Calculated properties

r2SCAN predicts that gallium substituting for platinum (Ga(Pt)) (next to 6 Te) in Pt₂Te₃ (space group R3̄m) (x_Ga = 25%) has a density of states within about 0.4 eV of the Fermi level of 0.426 states/eV per atom.
HSEsol gives neutral antisite antimony on the tin sublattice (Sb(Sn)) in ZnGaSnSb₃ (space group Imm2) (cell size N_atoms = 30) a density of states within about 0.4 eV of the Fermi level of 0.102 states/eV per atom.
PBEsol predicts that a neutral Hf vacancy (site 3 of 3) in MgHf3Pd4 (space group P4/mmm) (32-atom cell) has a density of states within about 0.4 eV of the Fermi level of 0.721 states/eV per atom.
optB88-vdW predicts that a neutral interstitial oxygen atom (Oᵢ) in cubic TaC (cell size N_atoms = 32) has a density of states within about 0.4 eV of the Fermi level of 0.299 states/eV per atom.
optB86b-vdW gives Zn substituting for Al in YPt2Al3 (space group P-3m1) (1 in 27) a density of states within about 0.4 eV of the Fermi level of 0.393 states/eV per atom.
r2SCAN predicts that osmium substituting for iron (Os(Fe)) in FeCo₄Ga₃ (space group P4/mmm) (sublattice concentration 1/4) has a density of states within about 0.4 eV of the Fermi level of 0.411 states/eV per atom, a spin polarisation near the Fermi level of 16.29 % and a largest spin moment on one atom of 3.133 μB.
PBEsol gives a neutral Cu-on-Si antisite in CaCu6Si2 (space group P4/mmm) (36-atom cell) a density of states within about 0.4 eV of the Fermi level of 0.349 states/eV per atom.
WC predicts that a neutral Ti vacancy (next to 2 C and 4 O) in Ti4CO5 (space group P-1) (30-atom cell) has a density of states within about 0.4 eV of the Fermi level of 0.257 states/eV per atom.
PBEsol predicts that bismuth substituting for scandium (Bi(Sc)) in CrB-type ScSi (x_Bi = 7.14%) has a density of states within about 0.4 eV of the Fermi level of 0.519 states/eV per atom.
r2SCAN+rVV10 gives SrMnSi (space group P4/nmm) a density of states within about 0.4 eV of the Fermi level of 0.613 states/eV per atom, a spin polarisation near the Fermi level of -19.81 % and a largest spin moment on one atom of 2.699 μB.
PBEsol predicts that neutral antisite zinc on the rhodium sublattice (Zn(Rh)) (site 1 of 2) in Rh₃Zn (space group I4/mmm) (cell size N_atoms = 32) has a density of states within about 0.4 eV of the Fermi level of 0.906 states/eV per atom.
r2SCAN-L gives MoW₂VSe₅Te₃ (space group Pm) a density of states within about 0.4 eV of the Fermi level of 0.415 states/eV per atom.
r2SCAN predicts that a neutral Al vacancy in Sc2Cu3Al (space group P63/mmc) (36-atom cell) (remark: doubtful: the average over energy may be far from the value at the Fermi level itself, and can even change the other way) has a density of states within about 0.4 eV of the Fermi level of 0.695 states/eV per atom.
PBEsol gives TaCuZn₂ (space group Cmmm) a density of states within about 0.4 eV of the Fermi level of 0.374 states/eV per atom, a shear modulus (Hill average) of 67.55 GPa, a Young's modulus (Hill average) of 177.0 GPa, a Poisson's ratio (Hill average) of 0.310, a longitudinal speed of sound in a polycrystal of 4.680 km/s and a transverse speed of sound in a polycrystal of 2.454 km/s.
r2SCAN+D3(BJ) predicts that Mo2NbVSe8 (space group Pmm2) has a density of states within about 0.4 eV of the Fermi level of 0.401 states/eV per atom, a spin polarisation near the Fermi level of -20.86 %, a shear modulus (Hill average) of 30.06 GPa, a Young's modulus (Hill average) of 74.71 GPa, a largest spin moment on one atom of 0.906 μB and an energy of mixing from MoVSe4 and MoNbSe4 in the Pmma structure of -2.510 meV/atom.
r2SCAN predicts that iodine substituting for selenium (I(Se)) in Sc₄BiTe₂Se (space group P2/m) (sublattice concentration 1/4) has a density of states within about 0.4 eV of the Fermi level of 0.595 states/eV per atom.